Simulation summary

Task: estimate the evGW0@r2SCAN result for Bi$_{4}$Pt$_{4}$Ti$_{3}$ [I$\bar{4}$2m, no. 121] (-2% biaxial strain in the (100) plane).
Answer: theoretical band gap E$_{g}$ 0.6 eV

Task: estimate the PBEsol result for Ba2AlGaSn2H2 [P3m1] (+2.25% uniaxial strain along [0001]).
Answer: effective mass of electrons 0.07 m_e

Task: estimate the PBEsol result for NiPtCo$_{2}$ [P4/mmm, no. 123] (-0.8% biaxial strain in the (001) plane).
Answer: density of electronic states g(E) within roughly 0.2 eV on either side of the Fermi level 1.023 states/eV per atom, average v$_{F}$ 3.344 10⁵ m/s, spin polarization near E$_{F}$ -61.01 %, maximum spin magnetic moment on a single atom 1.755 μB, ΔE vs. the undeformed cell 1.846 meV atom⁻¹ and average in-plane stress (tensile positive) -3.017 GPa

Q: What does PET-MAD-S 1.6 (machine-learned potential) give for Y$_{2}$SeO$_{6}$ [I$\bar{4}$2m, no. 121] (-3% biaxial strain in the (110) plane)?
A: The ΔE vs. the undeformed cell is 20.47 meV atom⁻¹ and the average in-plane stress (tensile positive) is -8.365 GPa.